SnAuLi [F-43m] | r²SCAN | density 8.45 g cm⁻³ | energy relative to competing phases 17 meV per atom | electronic DOS g(EF) 0.40 per eV per atom